Task: estimate the PBE result for trigonal ordered Ga0.75Al0.25P [P3m1, #156] (lattice parameters set to Ga3AlAs4 values).
Answer: mean nearest-neighbor separation 2.482 Å and mean P-site bond distance (CN = 4) 2.487 Å

Q: What does PBE give for cubic LaPd3 [Pm-3m, #221] (lattice parameters set to ScPd3 values)?
A: The mean nearest-neighbor separation is 2.835 Å and the mean La-site bond distance (CN = 12) is 2.835 Å.

Q: What does PBE give for monoclinic ordered Sn0.25Si0.75O2 [C2/m, #12] (+4.5% [100]/[010] shear strain)?
A: The mean nearest-neighbor separation is 1.805 Å, the shortest Si nearest-neighbour distance is 1.749 Å and the longest Si–neighbour distance in the first coordination sphere is 1.916 Å.

Task: estimate the PBEsol result for an isolated sheet of BiSbSeTe2 (ε_biax = +2% in plane).
Answer: mean nearest-neighbor separation 3.011 Å, separation of the outermost nuclei along the surface normal 6.962 Å, shortest Bi nearest-neighbour distance 3.034 Å and longest Bi–neighbour distance in the first coordination sphere 3.074 Å

Q: What does PBE+D3(BJ) give for trigonal ordered WS0.25Se1.75 [P3m1, #156] (under uniaxial strain of -3% in the [11-20] direction, other dimensions fixed)?
A: The mean nearest-neighbor separation is 2.500 Å, the shortest Se nearest-neighbour distance is 2.518 Å and the longest Se–neighbour distance in the first coordination sphere is 2.544 Å.

Q: What does PBE give for orthorhombic ordered HfMo0.5W0.5Si4 [C222, #21] (lattice parameters set to Ti2MoWSi8 values)?
A: The mean nearest-neighbor separation is 2.514 Å and the mean Hf-site bond distance (CN = 14) is 2.821 Å.

Task: estimate the PBEsol result for Pb3Si5 [Amm2] (+1.2% shear strain between [001] and [010]).
Answer: mean nearest-neighbor separation 2.480 Å, shortest Si nearest-neighbour distance 2.368 Å and longest Si–neighbour distance in the first coordination sphere 2.747 Å

Q: What does PBEsol give for cubic Sn3Bi2 [Pn-3m, #224] (lattice parameters set to Cd3Bi2 values)?
A: The mean nearest-neighbor separation is 2.984 Å and the mean Sn-site bond distance (CN = 4) is 2.984 Å.

Task: estimate the PBE+D3(BJ) result for GeC3 [Pmm2] (on the lattice of SiC3).
Answer: mean nearest-neighbor separation 1.506 Å and mean Ge-site bond distance (CN = 3) 1.786 Å

Task: estimate the PBEsol result for a sheet of In3Al2GaSe6 (on the lattice of In3Al2GaS6).
Answer: mean nearest-neighbor separation 2.504 Å, separation of the outermost nuclei along the surface normal 5.288 Å and mean Se-site bond distance (CN = 3) 2.511 Å

Task: estimate the PBEsol result for hexagonal AgNi4In [P-6m2, #187] (lattice parameters set to AgCu4In values).
Answer: mean nearest-neighbor separation 2.509 Å and average distance from the Ni site to its first coordination shell 2.744 Å

Q: What does PBEsol give for orthorhombic KLaTi2O6 [Pmm2, #25] (+3.6% [001]/[010] shear strain)?
A: The mean nearest-neighbor separation is 2.082 Å, the shortest O nearest-neighbour distance is 1.903 Å and the longest O–neighbour distance in the first coordination sphere is 1.999 Å.

Q: What does PBEsol give for TaMo2WAs6 [Cm] (+3% uniaxial strain along [010], other dimensions held)?
A: The mean nearest-neighbor separation is 2.542 Å, the shortest W nearest-neighbour distance is 2.531 Å and the longest W–neighbour distance in the first coordination sphere is 2.582 Å.

Task: estimate the PBEsol result for an isolated sheet of ordered AlSe0.5S0.5 (remark: doubtful).
Answer: mean nearest-neighbor separation 2.380 Å

Q: What does PBE give for rhombohedral In2Pd3Ge [R-3m, #166] (lattice parameters set to Ca2Pd3Ge values)?
A: The mean nearest-neighbor separation is 2.765 Å and the mean In-site bond distance (CN = 16) is 3.244 Å.

Q: What does PBEsol give for cubic TiAl3 [Pm-3m, #221] (lattice parameters set to HfAl3 values)?
A: The mean nearest-neighbor separation is 2.872 Å and the mean Ti-site bond distance (CN = 12) is 2.872 Å.

Task: estimate the r2SCAN result for an isolated sheet of TiPbSe2Te2.
Answer: mean nearest-neighbor separation 2.676 Å, separation of the outermost nuclei along the surface normal 3.466 Å, unit-cell edge length a 3.650 Å, lattice constant b 7.254 Å and mean Pb-site bond distance (CN = 6) 3.026 Å

Task: estimate the PBEsol result for an isolated sheet of GeSc2SeTe3.
Answer: mean nearest-neighbor separation 2.779 Å, separation of the outermost nuclei along the surface normal 10.65 Å, unit-cell edge length a 3.961 Å and mean Sc-site bond distance (CN = 6) 2.888 Å

Task: estimate the PBEsol result for orthorhombic Cr3B4 [Immm, #71] ((100) biaxial strain, ε_∥ = +4.5%, ε_⊥ = 0).
Answer: mean nearest-neighbor separation 1.976 Å, shortest B nearest-neighbour distance 1.792 Å and longest B–neighbour distance in the first coordination sphere 1.814 Å

Task: estimate the r2SCAN+D3(BJ) result for monoclinic Se [P21/c, #14] ((001) biaxial strain, ε_∥ = -1.5%, ε_⊥ = 0).
Answer: mean nearest-neighbor separation 2.336 Å, shortest Se nearest-neighbour distance 2.333 Å and longest Se–neighbour distance in the first coordination sphere 2.360 Å

Task: estimate the PBEsol result for monoclinic ordered SnS0.25Se0.5Te0.25 [C2/m, #12] (lattice parameters set to Pb4SSe2Te values).
Answer: mean nearest-neighbor separation 3.016 Å and mean Sn-site bond distance (CN = 6) 3.066 Å

Task: estimate the r2SCAN result for monoclinic ordered Hf0.25Zr0.75Se2 [C2/m, #12] (under uniaxial strain of +2.4% in the [100] direction, other dimensions fixed).
Answer: mean nearest-neighbor separation 2.685 Å, shortest Zr nearest-neighbour distance 2.674 Å and longest Zr–neighbour distance in the first coordination sphere 2.965 Å

Task: estimate the PBEsol result for an isolated sheet of HfSnS4.
Answer: mean nearest-neighbor separation 2.540 Å, separation of the outermost nuclei along the surface normal 2.924 Å, unit-cell edge length a 3.614 Å, lattice constant b 6.341 Å and mean Hf-site bond distance (CN = 6) 2.549 Å

Q: What does PBE give for monoclinic ordered Sn0.75Ge0.25O2 [Cm, #8] (lattice parameters set to Ti3GeO8 values)?
A: The mean nearest-neighbor separation is 1.891 Å and the average distance from the Sn site to its first coordination shell is 1.995 Å.